| formula | space group | system | functional | remark | result |
|---|---|---|---|---|---|
| a shorted capacitor of polar (Pca21) Hf0.5Zr0.5O2 (001) between W(110) electrodes | - | 8 cation planes thick, ordered alloy, bcc W strained to fit the film, abrupt single-domain model, polarization counted from cubic fluorite, with V in place of all the outermost cations and 1/2 O added for each outermost cation at its top interface, polarized away from the top interface, at the interface that the polarization points toward | r²SCAN+rVV10 | not checked against measurements | distance along the interface normal from the film's last cations to the 1st electrode layer 2.57 Å; buckling of the first electrode layer 0.35 Å; Bader charge per unit area of the electrode half nearer the interface 0.00 e/nm²; average Bader charge per O atom in the film's outermost O layer -1.26 e; max. height of film O above the film's terminating cation layer 0.92 Å |
| ordinary Al–O bond near the interface between the Al2O3 film and the In-terminated InAs(001) surface | - | 2.4 Å into the amorphous Al2O3 from interface 1, the upper cation-terminated (001) face of InAs against Al2O3, total charge 0, reaction: among the atoms of Al-O + H2, a step that breaks O-Al, O-Al, Al-O, Al-O, Al-O, Al-O and H-H and forms In-H, Al-O, Al-O, O-Al and O-H | RPBE + transition-state theory with a kT/h prefactor | one path at one site in one model; a more direct path may be much lower; HSE06 and r2SCAN have different tops; not checked against measurements | log10(k_f/s⁻¹) with zero-point energy correction at 125 °C -0.2; log10(k_f/s⁻¹) with zero-point energy correction at 400 °C 5.4; log10(k_rev/s⁻¹) with zero-point energy correction at 125 °C 2.2; log10(k_rev/s⁻¹) with zero-point energy correction at 400 °C 6.8 |
| wurtzite ZnO | - | Cr_Zn defect, defect charge +1, spin moment 3 μ_B, concentration 1·10²⁰ cm⁻³, neglecting scattering by free electrons and holes | PBEsol (partly with r²SCAN force constants) + T-matrix and Boltzmann transport | the same calculation in r2SCAN missed its lab check on dopants that give free carriers; leaves out scattering by the defect's spin or reorientation; the longest shear waves are probably too slow; the force constants are rough; sensitive to a small gap between the defect's levels | mode-averaged phonon scattering rate at 0.5 THz due solely to defect-induced mass disorder 0.00053 ns⁻¹; mode-averaged phonon scattering rate at 1 THz due solely to defect-induced mass disorder 0.0080 ns⁻¹ |
| the reactant complex of the gas-phase ligand exchange TiHF3 + BH3 → TiH2F2 + BH2F | - | singlet | ωB97X-D3(BJ) | - | Ti–F distance (bond broken in the reaction) 1.74 Å; titanium-fluorine bond order from Mayer analysis for the bond that the reaction breaks 1.01; B–H distance (bond broken in the reaction) 1.25 Å; boron-hydrogen bond order from Mayer analysis for the bond that the reaction breaks 0.71; Ti–H separation for the bond created by the reaction 1.99 Å; Mayer bond order of the new Ti–H bond made by the reaction 0.25 |
| gas-phase ligand exchange Rh(hfac)(CO)2 + SiH2I2 → RhI(CO)2 + SiH2IOC(CF3)(CHC(CF3)(O)) | - | hfac: hexafluoroacetylacetonate | ωB97M-V//ωB97X-D3(BJ) | - | Eckart-barrier tunneling enhancement factor at the highest saddle point at 100 °C 1; Eckart-barrier tunneling enhancement factor at the highest saddle point at 200 °C 1; Eckart-barrier tunneling enhancement factor at the highest saddle point at 300 °C 1; Eckart-barrier tunneling enhancement factor at the highest saddle point at 400 °C 1 |
| amorphous In-Ga-Zn oxide (In:Ga:Zn = 2:1:2) | - | O atom (of those within 4 Å) whose 1s level changes most at an O vacancy (charge 0) | r²SCAN with a full core hole | such values missed their lab check; a learned potential made the glass; some sites may ionize in a larger cell; some sites include a lasting rearrangement of the glass | spectral center of mass of the oxygen K-edge XAS within 528–548 eV, after 1 eV broadening and alignment to the measured ZnO peak, mean over the 5 oxygen sites whose bonded neighbors are 2 indium, 1 gallium and 1 zinc 538.33 eV; center of gravity of the O K-edge absorption between 528 and 548 eV, averaged over the 3 sites with 1 In and 2 Ga nearest neighbors (1 eV broadening, calibrated against the experimental ZnO peak) 538.73 eV; mean change in the oxygen K-edge X-ray absorption onset energy of the same atom on introducing the defect (27 sites) -0.25 eV; defect-induced shift of the O K-edge XAS onset for the same atom (lowest of 27 sites) -1.26 eV |
| In2O3(111) (bixbyite, clean surface) | - | Cl atom (in Cl3Ti; bonded to Ti; one of 2 alike) of reacted TiCl4 (split into Cl3Ti (on In and O) and Cl (on In)), 0.56 nm⁻² coverage | PBEsol ΔSCF on r²SCAN+rVV10 geometries | not checked against measurements; other products may be lower | ΔBE(Cl 2p3/2) vs. Cl bonded to Ti in TiCl4(g) -2.50 eV |
| 4H-SiC | P63mc | Ga on Si's site next to a vacancy of C, in its lowest form at each charge | DD-r²SCAN | not checked against measurements | lowest eigenvalue of the elastic dipole tensor in charge state 0 (positive for lattice expansion) -3.3 eV; median of the three elastic dipole tensor eigenvalues for the defect with charge 0 (positive when the crystal tends to expand) -1.4 eV; largest principal value of the elastic dipole tensor in charge state 0 (positive for lattice expansion) 13.3 eV |
| monoclinic ZrO2 | P21/c | Nb_Zr-H_i, charge -1, spin 1/2, about C1 symmetry, nucleus: Nb with 1 H at 1.77 Å and 7 O at 2.08 to 2.34 Å, part of the defect and with the most spin | DD-PBE0 on HSE06 geometries | - | local spin population from Voronoi analysis 0.776 electrons |
| rutile TiO2 | P42/mnm | Rh_Ti defect, charge +2, spin 3/2, about C2 symmetry, nucleus: Rh with 6 O at 1.82 to 1.97 Å, part of the defect and with the most spin | PBEsol on HSE06 geometries | the ground state is unsure | local spin population from Voronoi analysis 1.192 electrons |
| gas-phase dissociative electron attachment e⁻ + NbHEt4 → NbEt4⁻ (rearranged) + H | - | - | B2GP-PLYP-D3(BJ)//ωB97X-D3(BJ) | not checked against measurements | thermochemical threshold at 0 K 1.73 eV |
| pristine Ru(0001) | - | ordered monolayer of the alkyne C12H5F17 (R-C≡CH → RCC* + ½ H2, R = 1H,1H,2H,2H-perfluorodecyl) | r²SCAN+rVV10 on rev-vdW-DF2 geometries | not checked against measurements; a small difference, which magnifies errors | ΔE per added molecule (2.27 → 2.65 molecules/nm², ΔE < 0 favorable) -4.5 eV; ΔE per added molecule (2.65 → 3.17 molecules/nm², ΔE < 0 favorable) -3.3 eV |
| an O vacancy near the interface of amorphous La2O3 on amorphous SiO2 | - | 2.4 Å into the amorphous La2O3 from interface 1 | hybrid DFT (HSE06) | one site in one model; the glass itself may hold the carrier; this method missed its lab check | ε(+1/0) − E_VBM, a-La2O3 3.87 eV; ε(0/-1) − E_VBM, a-La2O3 4.32 eV |
| InGaZnO4 (amorphous) | - | reaction In-O + NH3 → In-NH2 + H-O of one molecule with one In-O bond, at one representative 2.19 Å In–O bond, attacked In coordinated by 6 O, leaving O by 4 In at 108°, 112° and 139° to that bond | rev-vdW-DF2 on r²SCAN+rVV10 geometries | the same calculation in r2SCAN+rVV10 missed its lab check on reaction energies; a learned potential made the glass; other bonds change too; the search is unsure in glasses with a metal; the attacked bond doesn't fully break | reaction energy relative to the gas-phase molecule and the pristine glass (negative = exothermic) 2.01 eV |
| MFM capacitor at V = 0 (film: Pca21 ZrO2 (001), both electrodes: TaC (111) with C termination) | - | abrupt monodomain MFM stack, ferroelectric of 8 cation layers, rs-TaC strained to its lattice, P with respect to cubic fluorite | TASK on r²SCAN+rVV10 geometries | not checked against measurements; an electrode reconstructed | E_z in the film (+z along the out-of-plane polarization) 2.0 MV/cm |
| Sc-Al compound ScAl | Pm-3m | iridium diffusion via vacancies, Al-substitutional, in a pair with V_Al, rich limits at Δμ_i = 0 or zero vacancy formation energy, whichever is reached first, without other compounds | optB86b-vdW on r²SCAN geometries | the same calculation in r2SCAN missed its lab check; the whole cell distorts, so it may depend on the cell's size; an upper bound; diffusion in real samples may be far faster | diffusion activation energy at the equilibrium vacancy concentration under Sc-rich conditions 2.82 eV; diffusion activation energy at the equilibrium vacancy concentration under Al-rich conditions 3.77 eV |